At the r2SCAN level, orthorhombic Ba$_2$CdS$_3$ (space group #62) shows a mass per unit volume of 4.71 g/cc, an E$_{compound}$ − E$_{competing}$ phases of -24 meV atom⁻¹ and an E$_{coh}$ per atom of 4.25 eV atom⁻¹.
According to r2SCAN, RbLi3TiO4 (space group P-1) has a magnetic moment of 0.0 μB per atom.
At the r2SCAN+rVV10 level, HgIn2Se4 (space group P3m1) shows a formation enthalpy of -0.5 eV atom⁻¹.
At the r2SCAN level, rhombohedral ThPt$_2$Cu (space group #166) shows a magnetic moment of 0.0 μB per atom.
According to HSE06, tetragonal copper iron diselenide (CuFeSe$_2$) (space group #122) has a computed smallest direct gap of 1.51 eV.
According to r2SCAN, tetragonal LuYZr$_2$N$_4$ (space group #123) has a magnetic moment of 0.0 μB per atom.
At the PBE level, orthorhombic WRhB (space group #62) shows a modulus of rigidity (G) of 129 GPa and an E of 341 GPa.
According to r2SCAN, tetragonal SrCdSbH (space group #129) has a formation enthalpy of -0.7 eV atom⁻¹.
At the r2SCAN+rVV10 level, monoclinic Lu$_3$InSe$_6$ (space group #12) shows an atomic volume of 24 Å3/atom.
According to r2SCAN+rVV10, monoclinic NaRuO$_3$ (space group #12) has a mass per unit volume of 4.33 g/cc and an E$_{coh}$ per atom of 4.63 eV atom⁻¹.
According to r2SCAN, LiZn2AlS4 (space group Pc) has a mass per unit volume of 3.10 g/cc, an E$_{compound}$ − E$_{competing}$ phases of 9 meV atom⁻¹ and an E$_{coh}$ per atom of 3.71 eV atom⁻¹.
According to HSE06, rhombohedral ordered AuI$_{0.5}$Br$_{0.5}$ (space group #146) has a computed smallest direct gap of 2.29 eV.
According to r2SCAN+rVV10, KCu2Te2 (space group Pnnm) has a magnetic moment of 0.0 μB per atom.
At the r2SCAN+U+rVV10 level, orthorhombic ordered Rb$_{0.5}$Na$_{0.5}$MnO$_2$ (space group #59) shows a largest atom-resolved magnetic moment of 3.32 μB, a J$_s$ of 0.00 T and an energy advantage of parallel spin alignment over the best alternative arrangement of -62 meV per magnetic atom.
According to r2SCAN, orthorhombic Sr$_3$Au$_8$Sn$_3$ (space group #71) has a magnetic moment of 0.0 μB per atom.
According to PBE, Ba2ZnF6 (space group P-3m1) has a mass per unit volume of 5.54 g/cc, an E$_{compound}$ − E$_{competing}$ phases of 37 meV atom⁻¹ and an E$_{coh}$ per atom of 4.64 eV atom⁻¹.